Simulation summary

crystal & symmetry & case & method & remark & result \\
\hline
Ni$_5$Ga$_3$Sn$_2$ & Cmcm, No. 63 & crystal structure from r2SCAN, cell edges a, c, b in order of increasing length & PBEsol & - & resistivity–mean free path product for transport along a, constant-λ approximation 9.07 ×10⁻¹⁶ Ω m²; ρλ along the b axis at constant λ 15.5 ×10⁻¹⁶ Ω m²; (ρ₀λ)_c, constant mean free path 18.2 ×10⁻¹⁶ Ω m²; ρλ product (constant mean free path, from the direction-averaged conductivity) 13.1 ×10⁻¹⁶ Ω m² \\
MoSi$_2$ & I4/mmm, No. 139 & Cu replacing Si (CuSi) & r2SCAN & - & partial charge on copper from Bader analysis -0.18 e; local magnetic moment on Cu 0.0 μ_B; relaxation volume 0.5 Å³; minimum Cu-Si distance 2.50 Å; minimum Cu-Mo distance 2.66 Å \\
gas-phase reaction InH2Et → InH3 + C2H4 & - & - & transition-state theory on ωB97M-V//PBE0-D3(BJ) & not checked against measurements & decadic logarithm of k∞ in s⁻¹ at a temperature of 200 °C -4.0; decadic logarithm of k∞ in s⁻¹ at a temperature of 300 °C -1.1; decadic logarithm of k∞ in s⁻¹ at a temperature of 400 °C 1.0 \\
amorphous phase of In-Ga-Zn-O with 5:1:6 cation stoichiometry & - & Zn atom (bonded to 4 O at 1.90 to 2.42 Å), quenched structure 3, no defects & r²SCAN with semicore states & such values missed their lab check; a learned potential made the glass & ⁶⁷Zn quadrupolar coupling constant C_Q 43.7 MHz \\